DFT results

a-SiO2 bearing 4.1 Si–CH3 groups per nm², one impact of a neutral 25 eV Ar atom, incident at 0° to the surface normal, trajectory 1.54 Å and 1.40 Å from two O atoms at depths of 3.2 Å and 5.8 Å below the top respectively, 0 K slab by r²SCAN molecular dynamics (remark: not checked against measurements; one trajectory, not a mean; a learned potential made the glass) -> outgoing angle of the reflected argon atom with respect to the surface normal 34 degrees, Ar scattering angle on reflection (0 = undeflected) 146 degrees